{"formula": "Si2OBr6", "sg": "Pa-3", "xc": "HSE06 hybrid DFT", "calculated least direct gap [eV]": 5.78, "density [g/cm³]": 2.08, "energy above competing phases [meV/atom]": 19}
{"formula": "PbIn8O8", "sg": "Fm-3m", "case": "(111) surface", "xc": "r2SCAN meta-GGA", "work function [eV]": 4.04}